{"compound": "HoRh3Ge7", "space_group": "R-3c, #167", "system": "(11-26) face", "method": "r2SCAN+rVV10", "surface energy [J/m²]": 1.46}
{"compound": "Y2ScN3", "space_group": "P-3m1, #164", "method": "r²SCAN", "lattice thermal conductivity in its best direction at 300 K by the Boltzmann equation in r2SCAN [W/(m K)]": 12.09}
{"compound": "BaY2O4", "space_group": "Pnma, #62", "method": "r2SCAN0", "remark": "without LO-TO splitting", "top optical phonon [cm⁻¹]": 592}
{"compound": "ScTe3", "space_group": "Cmcm", "method": "rev-vdW-DF2", "volume [Å³ per atom]": 28.0}